First-principles data

DFT (r2SCAN) gives 4H-SiC (000-1) with a ZrIr2 overlayer an interfacial energy σ of 1.31 J m⁻².